SrAgVTe3 [P21/m], (100) surface, 7.6 Å film | HSE06 | E<sub>vac</sub> − E<sub>CBM</sub>: 4.18 eV
Cu<sub>2</sub>InGaSe<sub>2</sub>Te<sub>2</sub> [C2], (100) face, 5.9 Å thick | PBEsol+D3 | E<sub>vac</sub> − E<sub>CBM</sub>: 3.75 eV